Computed values

According to HSE06 ΔSCF on r2SCAN+rVV10 geometries, a surface Ti atom (bonded to 5 O, and to N of the adsorbate; 0.7 Å below the adsorbate-free surface's top heavy atom; one of 2 alike) beside intact adsorbed SiH(NMe2)3 on clean (101)-oriented anatase-type TiO₂ surface (adsorbed at an areal density of 0.86/nm²) (remark: its lab check passed, but had no case like this; its calibration, in a metal, may not carry over; at best metastable, as a reacted form is lower; less sure, as electrons probably drifted into a level that the hole pulls down; less sure for a transition metal in a compound) has a Ti 2p3/2 BE (vs. E_vac of the adsorbate-free surface, one-point calibration to experiment) of 463.58 eV.